formula, symmetry, case, theory, remark, result, experiment
BiSbTe5, Cm, -3% uniaxial deformation along [010], GW (G0W0 from PBEsol), -, theoretical E_gap 0.80 eV, -
Cs4SiGeS6, Cm, at 8 GPa, HSE06 hybrid DFT, -, theoretical E_gap 3.72 eV, -
Ca2Al3, Fdd2, -, GGA-PBEsol, -, enthalpy of formation -0.25 eV/atom, -
Sc2NiAg, P4/mmm, -, SevenNet-0 (machine-learned potential), -, volume 18.2 Å³/atom, -
MoN2F4, P-1, -, r2SCAN+rVV10, -, wavenumber of the lowest-lying optical phonon at the Brillouin zone centre (negative if imaginary) 31.50 cm⁻¹, -
Mg4ZnO5, Immm, -, rigid-ion Morse (force field), -, bulk modulus 172 GPa, -
ZrTaSe3Te, P3m1, at 4 GPa, optB88-vdW, -, volume 23.6 Å³/atom, -
Mg2CdZnSe2S2, Cm, -, r2SCAN meta-GGA, -, εs 7.9, -
vanadium monophosphide (VP), P-6m2, -, PET-MAD-S 1.6 (machine-learned potential), -, enthalpy of formation -0.90 eV/atom, VP (P63/mmc): formation enthalpy -255.2 kJ/mol (298 K)
LaCu2P2, P-3m1, -, r2SCAN meta-GGA, -, volume 18.4 Å³/atom, -
ZrV2CN2, Imm2, -, RPA@r2SCAN, -, enthalpy of formation -1.03 eV/atom, -
Mg2SnGeAs4, I-4, -, GGA-PBEsol, doubtful, direction-averaged optical dielectric constant 12.17; mean long-wavelength refractive index 3.489, -